Simulation summary

Zr4BaTe8 [R-3m, no. 166] / the Boltzmann equation for a metal (r2SCAN, scaled by Ziman's formula, with PBEsol's spin-orbit correction) / ρ_ph(77 K) from Ziman's formula (r2SCAN, with any SOC correction) 26.23 μΩ·cm
ScHf6N8 [Fm-3m] / the Boltzmann equation for a metal (r2SCAN, scaled by Ziman's formula, with PBEsol's spin-orbit correction) / ρ_ph(77 K) from Ziman's formula (r2SCAN, with any SOC correction) 1.74 μΩ·cm
Ir4TaMg3 [P4/mmm, no. 123] / the Boltzmann equation for a metal (r2SCAN, scaled by Ziman's formula, with PBEsol's spin-orbit correction) / ρ_ph(77 K) from Ziman's formula (r2SCAN, with any SOC correction) 0.86 μΩ·cm
Ir3MoHf4 [I4/mmm, no. 139] / the Boltzmann equation for a metal (r2SCAN, scaled by Ziman's formula, with PBEsol's spin-orbit correction) / ρ_ph(77 K) from Ziman's formula (r2SCAN, with any SOC correction) 4.51 μΩ·cm
PdSn4 [Ccce] / the Boltzmann equation for a metal (r2SCAN, scaled by Ziman's formula, with PBEsol's spin-orbit correction) / ρ_ph(77 K) from Ziman's formula (r2SCAN, with any SOC correction) 7.11 μΩ·cm
ordered Hf0.75Zr2.25O [R32, no. 155] / the Boltzmann equation for a metal (r2SCAN, scaled by Ziman's formula, with PBEsol's spin-orbit correction) / ρ_ph(77 K) from Ziman's formula (r2SCAN, with any SOC correction) 16.30 μΩ·cm
AlTa2C MAX phase [P63/mmc, no. 194] / the Boltzmann equation for a metal (r2SCAN, scaled by Ziman's formula, with PBEsol's spin-orbit correction) / ρ_ph(77 K) from Ziman's formula (r2SCAN, with any SOC correction) 2.09 μΩ·cm
Hf3C2N [P-3m1, no. 164] / the Boltzmann equation for a metal (r2SCAN, scaled by Ziman's formula, with PBEsol's spin-orbit correction) / ρ_ph(77 K) from Ziman's formula (r2SCAN, with any SOC correction) 0.94 μΩ·cm
InIrMgLi [F-43m, no. 216], spin-orbit: if heavy / the Boltzmann equation for a metal (r2SCAN, scaled by Ziman's formula, with PBEsol's spin-orbit correction) / ρ_ph(77 K) from Ziman's formula (r2SCAN, with any SOC correction) 1.27 μΩ·cm
IrNb5 [Cmmm, no. 65] / the Boltzmann equation for a metal (r2SCAN, scaled by Ziman's formula, with PBEsol's spin-orbit correction) / ρ_ph(77 K) from Ziman's formula (r2SCAN, with any SOC correction) 1.36 μΩ·cm
BiSc2Te [R-3m, no. 166] / the Boltzmann equation for a metal (r2SCAN, scaled by Ziman's formula, with PBEsol's spin-orbit correction) / ρ_ph(77 K) from Ziman's formula (r2SCAN, with any SOC correction) 5.37 μΩ·cm
Ac3NaSe4 [Cmmm, no. 65], spin-orbit: if heavy / the Boltzmann equation for a metal (r2SCAN, scaled by Ziman's formula, with PBEsol's spin-orbit correction) / ρ_ph(77 K) from Ziman's formula (r2SCAN, with any SOC correction) 12.71 μΩ·cm
Hf3ZrC4 [Pm-3m] / the Boltzmann equation for a metal (r2SCAN, scaled by Ziman's formula, with PBEsol's spin-orbit correction) / ρ_ph(77 K) from Ziman's formula (r2SCAN, with any SOC correction) 1.14 μΩ·cm
TaN [P-62m] / the Boltzmann equation for a metal (r2SCAN, scaled by Ziman's formula, with PBEsol's spin-orbit correction) / ρ_ph(77 K) from Ziman's formula (r2SCAN, with any SOC correction) 1.25 μΩ·cm
MoTa3 [Cmmm, no. 65] / the Boltzmann equation for a metal (r2SCAN, scaled by Ziman's formula, with PBEsol's spin-orbit correction) / ρ_ph(77 K) from Ziman's formula (r2SCAN, with any SOC correction) 2.45 μΩ·cm
Hf2ScN3 [P-3m1, no. 164] / the Boltzmann equation for a metal (r2SCAN, scaled by Ziman's formula, with PBEsol's spin-orbit correction) / ρ_ph(77 K) from Ziman's formula (r2SCAN, with any SOC correction) 1.58 μΩ·cm